Simulation summary

ScIn2N3 (P3m1)
functional: HSE
theoretical lowest direct bandgap: 1.649 eV